formula & symmetry & method & E$_{form}$ [eV per atom] \\
\hline
CaK$_{6}$Cl$_{8}$ & #225 & DFT-r2SCAN & -2.35 \\
LaCo4Sn3Sb9 & R3 & r2SCAN+rVV10 & -0.29 \\